First-principles data

At the r2SCAN with HSE06 band edges level, the Va$_{\mathrm{P}}$ defect in AgGeSiP$_3$ (space group Cm, #8) (site 2a at 0.5 0 0.29, in the growth that favours it most) shows a midgap formation energy of 0.37 eV.
At the r2SCAN with HSE06 band edges level, the Ti$_{\mathrm{Si}}$ defect in SrTiSiO$_5$ (space group C2/c, #15) (in the growth that favours it most) (remark: further charges may be stable) shows a midgap formation energy of 0.54 eV.
According to r2SCAN+rVV10 with HSE06 band edges, the Va$_{\mathrm{As}}$ defect in luzonite-type In$_3$GaAs$_4$ (space group P-43m, #215) (in the growth that favours it most) has a midgap formation energy of 1.89 eV.
According to r2SCAN with HSE06 band edges, Ho on Bi's site in BiMg2O2(PO4) (space group Pnma) (in the growth that favours it most) has a midgap formation energy of 1.39 eV.
According to r2SCAN with HSE06 band edges, interstitial H in Ag2CO3 (space group P21/m) (in equilibrium with the phases into which the crystal would decompose) (remark: further charges may be stable) has a midgap formation energy of 1.42 eV.
At the r2SCAN with HSE06 band edges level, the Va$_{\mathrm{Sb}}$ defect in RhSbSe (space group P2$_1$3, #198) (in the growth that favours it most) shows a midgap formation energy of 2.71 eV.
According to r2SCAN with HSE06 band edges, the N$_{\mathrm{S}}$ defect in AGGS (space group I-4, #82) (in the growth that favours it most) has a midgap formation energy of 2.52 eV.
At the r2SCAN+rVV10 with HSE06 band edges level, the Va$_{\mathrm{O}}$ defect in alpha-molybdenum(VI) oxide (space group Pnma, #62) (site 4c at 0.23 0.25 0.03, in equilibrium with the phases into which the crystal would decompose) (remark: further charges may be stable) shows a midgap formation energy of 0.79 eV.
At the r2SCAN with HSE06 band edges level, Sb on Zn's site in ZnSb2O6 (space group P42/mnm) (in the growth that favours it most) (remark: further charges may be stable) shows a midgap formation energy of -2.14 eV.
At the r2SCAN with HSE06 band edges level, the Va$_{\mathrm{In}}$ defect in Cu$_2$In$_2$Se$_3$S (space group C2, #5) (in the growth that favours it most) (remark: further charges may be stable) shows a midgap formation energy of 1.93 eV.
According to r2SCAN+rVV10 with HSE06 band edges, the Te$_{\mathrm{Se}}$ defect in Cu$_2$Al$_2$Te$_3$Se (space group C2, #5) (in the growth that favours it most) has a midgap formation energy of 0.00 eV.
At the r2SCAN with HSE06 band edges level, the Li$_{\mathrm{i}}$ defect in magnesium silicide (space group Fm-3m, #225) (in the growth that favours it most) shows a midgap formation energy of -0.01 eV.
According to r2SCAN with HSE06 band edges, Mg on Al's site in Al4SiO8 (space group C2/m) (site 4i at 0.24 0 0.64, in the growth that favours it most) (remark: further charges may be stable) has a midgap formation energy of -0.12 eV.
According to r2SCAN+rVV10 with HSE06 band edges, the Cr$_{\mathrm{Mo}}$ defect in molybdenite (molybdenum disulphide) (space group P6$_3$/mmc, #194) (in the growth that favours it most) has a midgap formation energy of 0.78 eV.
According to r2SCAN with HSE06 band edges, the Si$_{\mathrm{B}}$ defect in LaSiBO$_5$ stillwellite (space group P3$_1$, #144) (in the growth that favours it most) has a midgap formation energy of 0.47 eV.
According to r2SCAN with HSE06 band edges, the Va$_{\mathrm{C}}$ defect in cubic diamond (carbon) (in the growth that favours it most) has a midgap formation energy of 5.93 eV.